DFT results

compound & symmetry & method & transverse speed of sound in a polycrystal [km/s] & elastic Debye temperature [K] \\
\hline
CdMgZnO$_{3}$ & P1, #1 & MACE-MPA-0 (machine-learned potential) & 2.458 & 343.9 \\